Q: What does r2SCAN give for Zr2CoGa2 (C2/m, No. 12)?
A: The magnetic moment per atom is 0.00 Bohr magnetons per atom.

Task: estimate the r²SCAN+rVV10 result for Cs3LiPa2Se6 (C2/m, No. 12).
Answer: magnetic moment per atom 0.00 Bohr magnetons per atom